Calculated properties

Cl substituting for S in Sc4PSe2S (P2/m) (1 in 4) was studied in DFT (r2SCAN), where its ΔE_sub equals 1.63 eV.
In the lab, BaTiO3 (P4mm) shows a formation enthalpy of -1659.8 kJ/mol (298 K). BaTiO3 (C2221) was studied in DFT-PBEsol, where its formation energy equals -3.21 eV per atom.
Within PET-MAD-S 1.6 (machine-learned potential), a Hf dopant on a Sc site in ScCuGa2 (P4/mmm) (1 in 8) is found to have a ΔE_sub of 0.04 eV.
Within r2SCAN+D3(BJ)-ATM, the (001) SrPO3F surface (P21/c) (6.9 Å film) is found to have an electron affinity of 1.42 eV.